Simulation summary

1. 4H-CSi, O_i–O_C center, 4H polytype, charge +1, spin 1/2, on the hexagonal site of C, about Cs symmetry, nucleus: Si with 4 C at 1.87 to 1.89 Å, 2.98 Å from the atom with the most spin: HSE (remark: this charge is never the stable one; the isotropic part lacks core polarization) ²⁹Si HFC A_xx (principal value of smallest magnitude) -26.4 MHz, ²⁹Si hyperfine parameter A_2 (principal values ordered by magnitude) -27.9 MHz, largest-magnitude principal component of A(²⁹Si) -36.1 MHz
2. diamond cubic Si, Sn_Si–N_Si center, charge 0, spin 1/2, about C3v symmetry, nucleus: Si with 3 Si at 2.33 to 2.34 Å and 1 Sn at 2.54 Å, 2.54 Å from the atom with the most spin, mean of 3 alike: HSE (remark: the isotropic part lacks core polarization) ²⁹Si HFC A_xx (principal value of smallest magnitude) 0.43 MHz, ²⁹Si hyperfine parameter A_2 (principal values ordered by magnitude) -0.62 MHz, largest-magnitude principal component of A(²⁹Si) -9.29 MHz